Calculated properties

1. Zr3Ni4Ge2Si2 in Immm: DFT (r2SCAN) lattice constant a 3.872 Å, lattice constant b 6.433 Å, lattice constant c 12.83 Å, density 7.377 g/cm³, mean distance to the nearest neighbour 2.472 Å, shortest distance from Si to its first shell of neighbours 2.355 Å
2. ZrTiO4 in Pmmm, -2.4% uniaxial strain parallel to [010]: DFT (r2SCAN) lattice constant a 3.155 Å, lattice constant b 6.528 Å, lattice constant c 6.713 Å, density 4.878 g/cm³, mean distance to the nearest neighbour 1.998 Å, shortest distance from O to its first shell of neighbours 1.918 Å; vs experimental value: unstrained ZrTiO4 (orthorhombic, Pbcn): density 5.15 g/cm³ (theoretical density from unit cell)
3. Zr2Ta2NbCo in C2/m, -1% uniaxial strain parallel to [001]: DFT (r2SCAN) lattice constant a 8.918 Å, lattice constant b 5.594 Å, lattice constant c 5.220 Å, density 10.38 g/cm³, mean distance to the nearest neighbour 2.764 Å, shortest distance from Zr to its first shell of neighbours 3.050 Å
4. TiNi6Ge in P4/mmm: DFT (r2SCAN) lattice constant a 3.560 Å, lattice constant c 7.069 Å, density 8.760 g/cm³, mean distance to the nearest neighbour 2.501 Å
5. Ge4SeTe3 in Cm: hybrid DFT (HSE06) lattice constant a 11.95 Å, lattice constant b 8.222 Å, lattice constant c 4.334 Å, density 5.884 g/cm³, mean distance to the nearest neighbour 2.709 Å, β of the conventional cell 93.89 °
6. In2Te in Cmcm: DFT (r2SCAN) lattice constant a 4.394 Å, lattice constant b 13.15 Å, lattice constant c 6.390 Å, density 6.428 g/cm³, mean distance to the nearest neighbour 3.073 Å, shortest distance from In to its first shell of neighbours 3.059 Å; vs experimental value: In2Te (phase not stated): density 6.47 g/cm³
7. CuAgAl2S3Te in P1, P1-type order, 67% pairs of dissimilar atoms: hybrid DFT (HSE06) lattice constant a 5.652 Å, lattice constant b 5.764 Å, lattice constant c 6.639 Å, density 4.234 g/cm³, mean distance to the nearest neighbour 2.353 Å
8. Y6NbSe12 in R-3, (0001) in-plane biaxial strain of -3%: DFT (r2SCAN) lattice constant a 11.90 Å, lattice constant c 12.10 Å, density 5.282 g/cm³, mean distance to the nearest neighbour 2.678 Å, shortest distance from Y to its first shell of neighbours 2.745 Å, longest distance from Y to its first shell of neighbours 3.099 Å